First-principles data

Mo(111) with adsorbed CH3NH2
functional: detailed balance with unit sticking on rev-vdW-DF2
remark: this method missed its lab check on binding energies
lg(k_des/s⁻¹) at T = 200 °C: 3.4
lg(k_des/s⁻¹) at T = 300 °C: 5.5
lg(k_des/s⁻¹) at T = 400 °C: 7.0